DFT results

SrRh2O4 (#13) by HSE06 => theoretical electronic band gap 3.27 eV
Bi2Hg4TaO3F7 (#7) by r2SCAN+rVV10 => magnetization M 0.00 μB/atom
ZrCuSiAs-type LaZnAsO by HSE06 => theoretical electronic band gap 1.31 eV [experiment: optical gap = 1.5 eV (direct allowed; weak absorption tail below 3 eV, assigned with bulk data and calculations, optical absorption)]
LaNiPO (#129) by r2SCAN => heat of formation -2.13 eV per atom
LiAlP2S6 (#146), (0001) slab by r2SCAN+rVV10 => surface energy 0.13 J/m2
CsAlSeS (Cc), (110) surface by r2SCAN => surface energy 0.14 J/m2
SrCaNi2H6 (#225) by r2SCAN => minimum plasma energy over polarizations 5.04 eV, ratio of the second-largest to the largest principal plasma energy 1, fraction of incident solar radiation absorbed by a flat surface 43 %, visible light transmittance of a film 10 nm thick 78 %, −ε′/ε″ (633 nm) 0.00, reflectivity R(λ = 633 nm) 8 %
Be7SiN6 (#164), temperature: 300 by Boltzmann equation in PET-MAD, on a structure that the potential relaxed and DFT didn't => ratio of coherences' conductivity κ_C to total lattice thermal conductivity at 300 K (Boltzmann equation, machine-learned force field) 6.28 %, MLIP-BTE ratio of four-phonon to total scattering for heat-conducting modes at T = 300 K 9.5 %, phonon MFP at 50% of cumulative κ_L at 300 K from the Boltzmann transport equation with an MLIP 38.3 nm, κ_ph(300 K) along a from Boltzmann transport with a machine-learned force field 22.54 W/m-K, lattice contribution to the thermal conductivity along b at 300 K (Boltzmann transport, ML interatomic potential) 22.54 W/m-K, lattice contribution to the c-axis thermal conductivity at 300 K from Boltzmann transport theory with a machine learning potential (MLP) 16.30 W/m-K